CsNaSe [P4/nmm], neutral H interstitial, 24-atom cell, from the pure elements by LAK (remark: doubtful: it includes the strain energy of another functional's geometry) -> defect formation energy 1.7 eV
Pd6NiIn5 [Immm], (001) surface, 12.9 Å film by BEEF-vdW -> theoretical band gap 0.0 eV
Mo4AsP3 [Pm] by PBEsol -> bulk modulus 213 GPa
LiAgGa₂S₄ [No. 82], substitutional Pb on the Ag site (Pb_Ag), 1/4 substitution by HSE06 -> theoretical widest gap near the Fermi level 2.172 eV, theoretical gap between filled and empty levels 0.000 eV
TiRh₂Al₃ [No. 123] by PBEsol -> elastic constant C33 203.7 GPa, elastic constant C44 122.7 GPa, Poisson's ratio (Hill average) 0.268, longitudinal speed of sound in a polycrystal 6.598 km/s, transverse speed of sound in a polycrystal 3.713 km/s, elastic Debye temperature 509.6 K
Nb3Au2 [I4/mmm] by SG4 -> density of states within about 0.4 eV of the Fermi level 0.651 states/eV per atom
Ca₃Mg₂NbO₆ [No. 5] by OFR2 (remark: doubtful: it includes the strain energy of another functional's geometry) -> energy of formation -2.5 eV per atom
Hf₂VSnS₈ [No. 10], neutral S vacancy (Vac_S) (next to 1 Hf and 2 V), calculated in a cell of 36 atoms by optPBE-vdW (remark: doubtful: the moment doesn't fit the electron count, so bands are partly filled on this k-mesh) -> theoretical widest gap near the Fermi level 0.387 eV, theoretical gap between filled and empty levels 0.000 eV
RuRh₃Co₂ [No. 156], (112̄0) slab, 6.6 Å thin film by HISS -> net moment 1.7 μB per atom
MgTi2Pd4Zn [R-3m], neutral Pd vacancy (8-fold site), 32-atom cell by r²SCAN+SOC -> density of states within about 0.4 eV of the Fermi level 0.780 states/eV per atom
MgCu₄Sn [No. 216], substitutional Pb on the Sn site (Pb_Sn), 1/4 substitution by r2SCAN -> lattice constant a 7.011 Å, mean distance from the doped site to its 16 nearest neighbours 2.963 Å, change in volume per atom 0.896 %
BaRh2Sb [R-3m] by PET-OMat-S (machine-learned potential) -> elastic constant C44 12.16 GPa, Poisson's ratio (Hill average) 0.339, longitudinal speed of sound in a polycrystal 3.669 km/s, transverse speed of sound in a polycrystal 1.810 km/s, elastic Debye temperature 206.4 K